DFT results

Compound; System; Method; Remark; Result
β-gallium(III) oxide; Al–Zn defect pair (Al_{Ga}–Zn_{Ga}), charge +1, spin 1, on the Ga site with 4 O at a mean 1.84 Å and the Ga site with 6 O at a mean 2.00 Å, about C1 symmetry, nucleus: Ga with 4 O at 1.81 to 1.91 Å, 4.82 Å from the atom with the most spin; HSE06; the isotropic part lacks core polarization; "isotropic ⁶⁹Ga hyperfine coupling a -31.2 MHz; axial ⁶⁹Ga hyperfine coupling b (A∥ = a + 2b) 0.42 MHz"
fluorinated anatase TiO2(001), with 4.7 terminal F per nm², after adsorbing 0.8 HF per nm²; reaction HF(g) → HF(surface, split or whole), 1.28 nm² cell; r²SCAN+rVV10; "not checked against measurements; a rebuilt layer, which a real surface needn't reach"; mean reaction energy (from zero up to this coverage) -1.16 eV